Within r²SCAN+rVV10//rev-vdW-DF2, surface-bound N2 on silicon-terminated TaSi2(10-12) (remark: the same calculation in rev-vdW-DF2 missed its lab check) is found to have a chemisorption or physisorption energy (negative if bound) of -0.41 eV and a formation energy relative to NH3(g) and H2(g) of 1.58 eV.

1-dimethylamino-2-propanol adsorbed on α-cristobalite SiO2(101) with 4.9 single silanols per nm² (molecularly adsorbed at 0.61 per nm²) was studied in r²SCAN+rVV10 (remark: this method missed its lab check), where its E_slab+ads − E_slab − E_ads,free equals -1.23 eV.

EtSH adsorbed on Co(0001), with a full layer of H in fcc hollows (molecularly adsorbed at 1.19 per nm²) was studied in r²SCAN+rVV10 (remark: not checked against measurements), where its E_slab+ads − E_slab − E_ads,free equals -0.38 eV.

F adatom on Ru(0001) precovered with 9.8 F atoms per nm² (1.02 nm² surface supercell) was studied in optB88-vdW//rev-vdW-DF2 (remark: the same calculation in rev-vdW-DF2 missed its lab check on clean surfaces), where its chemisorption or physisorption energy (negative if bound) equals -3.73 eV and its adsorption energy difference from the bare surface (positive if weaker) equals 0.52 eV.